Calculated properties

crystal & functional & remark & theoretical band gap excluding tail states [eV] \\
\hline
amorphous As42S58 & r2SCAN+D3 & a learned potential made the glass & 2.10 \\
amorphous Ge29Se45.4S25.6 & HSE06 & a learned potential made the glass & 2.44 \\
amorphous As27Ge18Te45.6S9.3 & HSE06 & a learned potential made the glass & 1.41 \\
melt-quenched amorphous As0.6Se0.2Te0.2 & r2SCAN+D3 & a learned potential made the glass & 1.29 \\
amorphous Ge29Sb15S56 & HSE06 & a learned potential made the glass & 2.39 \\
melt-quenched amorphous Si15Te85 & HSE06 & a learned potential made the glass & 1.41 \\
melt-quenched amorphous S0.7Ge0.3 & r2SCAN+D3 & a learned potential made the glass & 2.47 \\
melt-quenched amorphous As25Ga15Ge20S40 & HSE06 & a learned potential made the glass & 2.14 \\
melt-quenched amorphous Ga15Ge40S40Si5 & HSE06 & a learned potential made the glass & 1.85 \\
melt-quenched amorphous As24Ge35Se41 & HSE06 & a learned potential made the glass & 1.76 \\
melt-quenched amorphous Ge13.5S66.5Si20 & HSE06 & a learned potential made the glass & 3.32 \\
melt-quenched amorphous As24Ge11.5Sb13Se51.5 & HSE06 & a learned potential made the glass & 2.05 \\
melt-quenched amorphous As13Ge19S20.4Se47.6 & r2SCAN+D3 & a learned potential made the glass & 1.90 \\
melt-quenched amorphous As24Ge31.5Se44.5 & HSE06 & a learned potential made the glass & 1.89 \\
melt-quenched amorphous Ge15S65Si20 & r2SCAN+D3 & a learned potential made the glass & 2.50 \\
melt-quenched amorphous As27Ge7Te66 & HSE06 & a learned potential made the glass & 1.31 \\
melt-quenched amorphous As24Ge11.5Se51.5Si13 & r2SCAN+D3 & a learned potential made the glass & 1.83 \\
melt-quenched amorphous Ge18S62Si20 & r2SCAN+D3 & a learned potential made the glass & 2.57 \\
amorphous Ge27Te59.9Se13.1 & HSE06 & a learned potential made the glass & 1.32 \\
melt-quenched amorphous Ge11.5S26.4Sb24Se38.1 & HSE06 & a learned potential made the glass & 2.34 \\
amorphous Ge40Ga15Sb5S40 & HSE06 & a learned potential made the glass & 1.74 \\